DFT results

Task: estimate the GGA-PBEsol result for Hg2SSe in Cm (+0.8% biaxial strain in the (010) plane).
Answer: computed band gap E$_g$ 0.00 eV

Q: What does vdW-DF2 give for W2Fe4ZnSn in R-3m (no spin)?
A: The computed band gap E$_g$ is 0.00 eV.

Task: estimate the GGA-PBE result for tetragonal In$_2$GaP$_3$ in I$\bar{4}$m2.
Answer: computed band gap E$_g$ 0.62 eV

Q: What does HSE give for rhombohedral ordered PbS$_{0.2}$Se$_{0.4}$Te$_{0.4}$ in R3m?
A: The computed band gap E$_g$ is 0.77 eV.

Q: What does HSE06@PBE give for rhombohedral TaLi$_2$SbO$_6$ in R3?
A: The computed band gap E$_g$ is 4.74 eV.

Task: estimate the r²SCAN result for MgCd2ZnSe4 in Imm2.
Answer: computed band gap E$_g$ 1.55 eV

Q: What does GLLB-SC give for a sheet of Bi3InSeSTe4?
A: The computed band gap E$_g$ is 1.41 eV.

Task: estimate the DFT-LDA result for tetragonal Ni$_5$Pt$_2$Fe in P4/mmm (+1.5% biaxial (001) strain at constant perpendicular cell length).
Answer: computed band gap E$_g$ 0.00 eV

Task: estimate the DFT-LDA result for rock salt FeO (ε$_{biax}$ = +1% in the (001) plane).
Answer: computed band gap E$_g$ 0.00 eV

Q: What does rev-vdW-DF2 give for trigonal GeBi$_3$InSe$_7$ in P3m1?
A: The computed band gap E$_g$ is 0.55 eV.

Task: estimate the HSE06@PBE result for hexagonal BN in P6$_3$/mmc (ε$_{biax}$ = -0.5% in the (0001) plane).
Answer: computed band gap E$_g$ 4.93 eV
As measured, unstrained BN (hexagonal, P63/mmc) has a band gap of 6.4 eV (approximate).

Q: What does HSE03 give for a sheet of ordered Hf$_{0.75}$Zr$_{0.25}$Se$_2$ (+6% uniaxial strain along the shortest lattice vector, other dimensions fixed)?
A: The computed band gap E$_g$ is 1.26 eV.